CdPTe3 (R-3, no. 148), under +1.8% shear between [1-100] and [11-20] by rev-vdW-DF2 -> computed smallest direct gap 0.459 eV
PbHf3O4H6 (Fm-3m), at 12 GPa by PBE0@PBE -> computed smallest direct gap 3.521 eV
Y3Sc2AlN6 (P3m1, no. 156), uniaxial [11-20] strain of -1.2% by PBE -> computed smallest direct gap 0.919 eV
ZrSnO4 (P-3m1, no. 164), (0001) plane strained biaxially by -0.75% by SCAN -> computed smallest direct gap 2.902 eV
Mg2ZnO3 (C2/m) by PBEsol -> computed smallest direct gap 3.339 eV
SrCaGaTaO6 (I-4, no. 82), (001) plane strained biaxially by +2.4% by PBE0@PBE -> computed smallest direct gap 6.769 eV
BrF3 (Cmc2_1, no. 36), (001) plane strained biaxially by +1% by vdW-DF-C09 (remark: doubtful: it relaxed to a cell whose proportions differ from the given one's by over 8%) -> computed smallest direct gap 1.851 eV
W2S3Se (Cm, no. 8) by PBE -> computed smallest direct gap 1.518 eV
In5AlP6 (Cm, no. 8), -3% uniaxial deformation along [001], cell otherwise fixed by PBE+D3 -> computed smallest direct gap 1.039 eV
PbZnSSe (P3m1), at 2 GPa by vdW-DF2 -> computed smallest direct gap 1.000 eV
InAl3As4 (Pm, no. 6) by PBEsol -> computed smallest direct gap 1.141 eV
Cd3Pb3S5Se (P3m1, no. 156) by MS2 -> computed smallest direct gap 1.001 eV